First-principles data

compound & case & theory & remark & s contribution to the local spin moment in the PAW sphere [electrons] & np↑ − np↓ within the atomic PAW sphere [electrons] \\
\hline
amorphous InGaZnO4 generated with a cooling rate of 270 K/ps & O atom (neighbours Ga at 1.82 Å (which has 4 O), In at 2.11 Å (5 O), In at 2.12 Å (4 O); 2.46 Å from the defect) at an O vacancy with one H 3.0 Å away (charge 0; as H on metal; the missing O was bonded to 1 In, 1 Ga and 1 Zn; the metals nearest to the vacant site are Zn at 1.7 Å, In at 2.1 Å, Ga at 2.5 Å, Zn at 3.2 Å and Zn at 3.5 Å) & r2SCAN & a learned potential made the glass; this form is never the stable one in HSE06 & 0.004 & 0.054 \\